Computed values

gas-phase formation of RuH₂F₃ and AlH₂F from RuHF₄ and AlH₃ via ligand exchange
functional: ωB97M-V//ωB97X-D3(BJ) (ωB97X-V for some structures)
remark: not checked against measurements; the saddle lies below the separated products; part of the path wasn't followed, so the barrier may be higher
transition-state enthalpy at 298 K (relative to the separated reactants, quartet path): -140.1 kJ/mol

the gas-phase ligand exchange HfI4 + TiCl4 → HfClI3 + TiCl3I
functional: r2SCAN-D4//ωB97X-D3(BJ)
remark: not checked against measurements; a lower saddle may exist
transition-state enthalpy at 298 K (relative to the separated reactants, singlet path, step 2 of 2): 1.5 kJ/mol